Calculated properties

In4AlGaP3As3 (space group No. 8) by LDA (remark: doubtful: it includes the strain energy of another functional's geometry) => E_mix (ref. In4Ga2P3As3 and In4Al2P3As3, both Cm) 0.426 meV atom⁻¹